N_O in low-density a-InGaZnO4 (4.75 g/cm³), where the host O had one 1.83 Å bond to Ga and two bonds to In of 2.10 and 2.21 Å by HSE06 hybrid DFT (remark: a learned potential made the glass; not checked against measurements, and a related check on crystals missed; the RPA puts such levels lower in energy; one site in one model) → (+1/-1) level's depth below the conduction band minimum 1.12 eV